DFT results

rev-vdW-DF2 run on TiI4 adsorbed on Si-terminated C54-TiSi2(111) precovered with 5.9 I per nm², 1.36 nm² cell (remark: the layer has a lower arrangement that the search missed) finished: maximum Ti-I bond length within the adsorbate = 2.56 Å